Task: estimate the r2SCAN+D3(BJ)-ATM result for InGa5Se5S in Cm.
Answer: E_f -0.69 eV atom⁻¹

Q: What does r²SCAN give for a neutral Y-on-Sn antisite (YSn) (site 2 of 2) in intermetallic Y8InSn5 in I-4 (supercell of 28 atoms)?
A: The average outward movement of the atoms coordinating the defect site is 0.157 angstrom and the displacement d_max of the most displaced host atom is 0.738 angstrom.

Task: estimate the rMS-RPBEl result for substitutional B on the Ga site (BGa) in corundum-type Ga2O3 (1 of 16 replaced).
Answer: calculated maximum bandgap in the neighbourhood of the Fermi energy 2.952 eV and calculated HOMO-LUMO energy gap ΔEHL 2.952 eV
In experiments on undoped Ga2O3 (α, corundum, R-3c), the band gap is 5.1 eV.

Task: estimate the PBEsol result for intermetallic La3IrPd2Sn3 in P-62m.
Answer: density of states within about 0.4 eV of the Fermi energy 0.470 states/eV per atom

Task: estimate the HSE06 result for the (10-10) surface of Pt3Al2 in P63/mmc (9.3 Å film) (remark: doubtful: it includes the strain energy of another functional's geometry).
Answer: specific surface energy 1.76 J/m^2

Q: What does PBEsol give for the francium potassium iodide FrKI2 in R-3m?
A: The atomic volume is 50.4 Å^3/atom.

Task: estimate the PBEsol result for substitutional Pb on the vanadium site (Pb_V) in paramontroseite VO2 in Pnma (1 of 8 replaced).
Answer: density of states within about 0.4 eV of the Fermi energy 0.471 states/eV per atom, spin polarization around the Fermi energy 68.36 %, total spin moment ms of the cell 5 μ_B and maximum spin magnetic moment on a single atom 0.824 μ_B

Task: estimate the PBEsol+DMFT result for a neutral Fe-on-Ti antisite (FeTi) (site 2 of 2) in titanium iron sulfide Ti3FeS6 in P-31c (supercell of 40 atoms).
Answer: largest screened d-shell local moment in the paramagnetic phase 3.088 μ_B and maximum short-time (τ = 0) d-shell moment 3.213 μ_B

Task: estimate the PBEsol result for a (11-20)-oriented surface of francium scandium selenide FrScSe2 in P6_3/mmc (4.0-Å-thick slab).
Answer: ionization potential 4.84 eV

Task: estimate the SCAN result for CsThS2F in P2_1/m (remark: doubtful).
Answer: me* 1.27 m0

Task: estimate the PBEsol+DMFT result for the manganese vanadium tungsten oxide MnV2WO8 in Cmmm.
Answer: largest screened d-shell local moment in the paramagnetic phase 4.630 μ_B and maximum short-time (τ = 0) d-shell moment 4.672 μ_B

Task: estimate the MACE-MPA-0 (machine-learned potential) result for Nb3Rh in Pm-3n.
Answer: longitudinal sound velocity vl (polycrystalline) 5.698 km s⁻¹, vt (polycrystal) 2.904 km s⁻¹ and Debye temperature derived from elastic moduli 374.5 K

Task: estimate the LDA result for intermetallic PtAg5(10-10) in P-62m (8.5-Å-thick slab) (remark: doubtful: it includes the strain energy of another functional's geometry).
Answer: specific surface energy 1.50 J/m^2

Task: estimate the r²SCAN result for a neutral H interstitial defect (H_i) in barium iridium rhodium boride BaIrRhB2 in I-4m2 (supercell of 25 atoms).
Answer: density of states within about 0.4 eV of the Fermi energy 0.271 states/eV per atom

Q: What does HSE06 give for a neutral Sr vacancy (VSr) in Sr2MnS2F2 in P-4m2 (28-atom host supercell, chemical potentials taken from the elemental phases) (remark: doubtful: it includes the strain energy of another functional's geometry)?
A: The E_f is 8.75 eV.

Q: What does MACE-MPA-0 (machine-learned potential) give for Mo substituting for Y (12-fold site) in YSi3 in I4/mmm (1 in 8)?
A: The energy of substitution is 2.72 eV.

Q: What does r²SCAN give for a neutral Cd-on-In antisite (CdIn) in copper cadmium indium selenide CuCd2InSe4 in Cm (32-atom host supercell, chemical potentials taken from the elemental phases)?
A: The E_f is 0.33 eV.

Task: estimate the r²SCAN result for substitutional Nb on the Cr site (NbCr) in C15 TaCr2 (1 of 16 replaced).
Answer: lattice parameter a 6.945 angstrom, average bond length at the dopant site (6 nearest neighbors) 2.535 angstrom and relative change in volume per atom 2.249 %

Task: estimate the r²SCAN result for substitutional Re on the Sb site (ReSb) (site 1 of 2) in trigonal GeSb4Te7 (1 of 12 replaced) (remark: doubtful).
Answer: total spin moment ms of the cell 0.444 μ_B and maximum spin magnetic moment on a single atom 0.224 μ_B

Q: What does HISS give for a (100)-cut slab of calcium magnesium antimonide CaMgSb2 (~9 Å slab cut parallel to {100} of the tetragonal parent structure, with Li occupying the outermost Mg sites)?
A: The calculated energy band gap is 0.00 eV.

Task: estimate the r²SCAN result for LaRhAsF(101) in P4/nmm (10.9-Å-thick slab).
Answer: specific surface energy 0.97 J/m^2

Q: What does r²SCAN give for substitutional Bi on the Se site (BiSe) in Ba3In2O5Se in P4/mmm (1 of 4 replaced)?
A: The lattice parameter a is 4.240 angstrom, the cell parameter along the c axis is 11.83 angstrom, the average bond length at the dopant site (22 nearest neighbors) is 3.925 angstrom and the relative change in volume per atom is 1.830 %.

Q: What does HSE06 give for the (11-20) surface of MgYbGa4 in P-6m2 (4.4 Å film)?
A: The density of states within about 0.2 eV of the Fermi energy is 0.462 states/eV per atom.

Task: estimate the HSE06 result for a 2D form of NbMo2Se4Te2 (remark: doubtful: the cell's symmetry or starting geometry may have kept it from a lower structure).
Answer: density of states within about 0.4 eV of the Fermi energy 0.304 states/eV per atom

Task: estimate the HSE06 result for the magnesium cobalt fluoride MgCoF4 in Cmmm (+1% biaxial strain in the (001) plane, {001} in the parent tetragonal cell) (remark: doubtful).
Answer: calculated maximum bandgap in the neighbourhood of the Fermi energy 4.932 eV

Q: What does r2SCAN+D3(BJ)-ATM+SOC give for intermetallic Y6In5Ga in Cmmm?
A: The density of states within about 0.4 eV of the Fermi energy is 0.533 states/eV per atom.

Task: estimate the MS-PBEl result for substitutional Cu on the Mg site (CuMg) (11-fold site) in beta′-Mg9Si5 (1 of 18 replaced).
Answer: density of states within about 0.4 eV of the Fermi energy 0.187 states/eV per atom

Task: estimate the r2SCAN+rVV10 result for a sheet of Ca2FeO3Br in P4/nmm (2 layers) (remark: not the ground state).
Answer: total magnetic moment per atom 0.67 μB per atom

Q: What does r2SCAN+SOC give for intermetallic LaPdSn2(001) in Cmcm (6.9-Å-thick slab)?
A: The work function is 4.00 eV.

Task: estimate the HSE06 result for a (001)-oriented surface of aluminum molybdenum oxide Al2MoO6 in P4_2/mnm (12.9-Å-thick slab).
Answer: specific surface energy 1.44 J/m^2

Q: What does PBEsol give for a (110)-cut slab of intermetallic Pd8In (~12 Å slab cut parallel to {100} of the cubic parent structure, with Ni occupying the outermost Pd sites)?
A: The calculated energy band gap is 0.00 eV.

Q: What does r²SCAN give for intermetallic MnFe7Pt3Ni3 in P4mm (remark: doubtful: the cell is unstable against strain in DFT)?
A: The bulk modulus B is 186 GPa.